Simulation summary

Sc4AuSeS2 (P2/m), neutral N interstitial, 32-atom cell | r²SCAN+SOC | density of states within about 0.4 eV of the Fermi energy 0.507 states/eV per atom
monoclinic Hf3Co2Ni4Si6 (No. 12), neutral missing Si atom (V_{Si}) (site 1 of 3), 45-atom cell | DFT-r2SCAN | density of states within about 0.4 eV of the Fermi energy 0.443 states/eV per atom | spin polarization near the Fermi level -3.63 % | total magnetization of the cell 8.824 Bohr magnetons | maximum spin magnetic moment on a single atom 1.072 Bohr magnetons
Ti3C2As (P63/mmc), Si substituting for C, 1 in 16 | DFT (LDA) | density of states within about 0.4 eV of the Fermi energy 0.440 states/eV per atom
orthorhombic Sr5BiAs2 (No. 69), Ge-for-As substitution (Ge_{As}), 1 in 8 | SOGGA11 | density of states within about 0.4 eV of the Fermi energy 0.304 states/eV per atom
triclinic SbP (No. 2), neutral O interstitial defect (O_{i}), 36-atom cell | DFT (LDA) | density of states within about 0.4 eV of the Fermi energy 0.225 states/eV per atom
hexagonal BaRh6Ge4 (No. 187), neutral missing Rh atom (V_{Rh}) (12-fold site), 33-atom cell | DFT-PBEsol | density of states within about 0.4 eV of the Fermi energy 0.414 states/eV per atom
cubic MgZrPtPd (No. 216), In-for-Mg substitution (In_{Mg}), 1 in 8 | r²SCAN+SOC | density of states within about 0.4 eV of the Fermi energy 0.555 states/eV per atom
Ta3WIr4 (Pmmm), Pd substituting for Ir (next to 4 Ir, 6 Ta and 2 W), 1 in 16 | BEEF-vdW | density of states within about 0.4 eV of the Fermi energy 0.639 states/eV per atom
CdIrRhAl (F-43m) | DFT-PBEsol (remark: doubtful) | density of states within about 0.4 eV of the Fermi energy 0.386 states/eV per atom
Co3N (P6322), Se substituting for N, 1 in 6 | SCAN+rVV10 | density of states within about 0.4 eV of the Fermi energy 0.678 states/eV per atom | spin polarization near the Fermi level -37.56 % | total magnetization of the cell 21.26 Bohr magnetons | maximum spin magnetic moment on a single atom 1.276 Bohr magnetons
cubic Mg4LaY (No. 216) | r²SCAN+SOC | density of states within about 0.4 eV of the Fermi energy 0.928 states/eV per atom
trigonal TaMo3Se6Te2 (No. 156), vanadium-for-Mo substitution (site 2 of 3), 1 in 9 | rVV10 | density of states within about 0.4 eV of the Fermi energy 0.413 states/eV per atom | spin polarization near the Fermi level -0.64 % | total magnetization of the cell 1.108 Bohr magnetons | maximum spin magnetic moment on a single atom 0.174 Bohr magnetons
triclinic MgCu3Zn9 (No. 2), neutral missing Cu atom (V_{Cu}) (next to 2 Cu and 8 Zn), 26-atom cell | HSEsol | density of states within about 0.4 eV of the Fermi energy 0.211 states/eV per atom
tetragonal CaPtPdGa2 (No. 119) | DFT-PBEsol | density of states within about 0.4 eV of the Fermi energy 0.437 states/eV per atom
tetragonal ZrTa3Nb4 (No. 123), Na-for-Zr substitution (Na_{Zr}), 1 in 4 | DFT-HSE06 | density of states within about 0.4 eV of the Fermi energy 1.122 states/eV per atom
tetragonal Fe4CoPd2Ni (No. 123), neutral N interstitial defect (N_{i}), 32-atom cell | DFT-PBEsol | density of states within about 0.4 eV of the Fermi energy 0.914 states/eV per atom | spin polarization near the Fermi level -34.69 % | total magnetization of the cell 51.58 Bohr magnetons | maximum spin magnetic moment on a single atom 2.747 Bohr magnetons
α-Cu3V2O8 | DFT (LDA) | density of states within about 0.4 eV of the Fermi energy 0.490 states/eV per atom | spin polarization near the Fermi level -2.48 % | maximum spin magnetic moment on a single atom 0.067 Bohr magnetons
hexagonal Nb4ZnC2P (No. 187), neutral Nb antisite on the Zn site (Nb_{Zn}), 32-atom cell | DFT-r2SCAN | density of states within about 0.4 eV of the Fermi energy 0.369 states/eV per atom
monoclinic Zr3TiMoC5 (No. 8), neutral missing C atom (V_{C}) (site 5 of 5), 30-atom cell | WC | density of states within about 0.4 eV of the Fermi energy 0.243 states/eV per atom
triclinic Mn2ZnGa9 (No. 1), far pair | DFT-PBEsol | density of states within about 0.4 eV of the Fermi energy 0.641 states/eV per atom | spin polarization near the Fermi level -17.40 % | total magnetization of the cell 6.107 Bohr magnetons | maximum spin magnetic moment on a single atom 1.701 Bohr magnetons | energy change ΔE on forming the pair from isolated defects 0.026 eV
tetragonal ScZrRh6 (No. 123), neutral missing Rh atom (V_{Rh}) (site 2 of 2), 32-atom cell | r²SCAN+SOC | density of states within about 0.4 eV of the Fermi energy 0.897 states/eV per atom
tetragonal MnAu4Zn3 (No. 123) | r²SCAN-L (remark: not the ground state) | density of states within about 0.4 eV of the Fermi energy 0.313 states/eV per atom | spin polarization near the Fermi level -14.88 % | maximum spin magnetic moment on a single atom 4.028 Bohr magnetons
tetragonal La2BiO2 (No. 139), Ca-for-Bi substitution (Ca_{Bi}), 1 in 5 | r²SCAN+SOC | density of states within about 0.4 eV of the Fermi energy 0.094 states/eV per atom
tetragonal Sr5Au4Ge (No. 123), La-for-Sr substitution (La_{Sr}) (site 3 of 3), 1 in 20 | DFT-HSE06 | density of states within about 0.4 eV of the Fermi energy 0.509 states/eV per atom
hexagonal Sr2Pd6Cu3Ag (No. 187) | DFT-r2SCAN | density of states within about 0.4 eV of the Fermi energy 0.431 states/eV per atom | SrPd3Cu2–SrPd3Ag2 mixing energy (P6/mmm endmembers as reference) 11.46 meV atom⁻¹
Zr3Ir2NiZn2Ga (Cm) | DFT-r2SCAN | density of states within about 0.4 eV of the Fermi energy 0.602 states/eV per atom
triclinic Sc3Si5 (No. 1), neutral missing Si atom (V_{Si}) (3-fold site), 32-atom cell | r²SCAN+D3(BJ) | density of states within about 0.4 eV of the Fermi energy 0.367 states/eV per atom
La2Pd3AgP4 (P-4m2), As substituting for P (site 3 of 3), 25% As | optB86b-vdW | density of states within about 0.4 eV of the Fermi energy 0.357 states/eV per atom
trigonal TiAl (No. 156), Ta-for-Ti substitution (Ta_{Ti}) (site 1 of 5), 1 in 20 | rev-vdW-DF2 | density of states within about 0.4 eV of the Fermi energy 0.888 states/eV per atom
TiTe4 (P4/mcc) | PBEsol+SOC | density of states within about 0.4 eV of the Fermi energy 0.340 states/eV per atom
MgCe2Si2 (P4/mbm), Li substituting for Mg, 1 in 6 | DFT-PBEsol | density of states within about 0.4 eV of the Fermi energy 3.363 states/eV per atom | total magnetization of the cell 6.231 Bohr magnetons | maximum spin magnetic moment on a single atom 0.483 Bohr magnetons
trigonal TaSn3SSe7 (No. 156) | HSE06+D3(BJ) | density of states within about 0.4 eV of the Fermi energy 0.144 states/eV per atom